DFT results

vapor-phase conversion of Co(CO)3 into CoH(SiH3)(CO)3 via SiH4 oxidative addition | r2SCAN-D4//ωB97X-D3(BJ) (remark: the same calculation in ωB97M-V missed its lab check on transition metals' reaction enthalpies; the bond is only partly broken in the product) | reaction enthalpy at 298 K -69.2 kJ/mol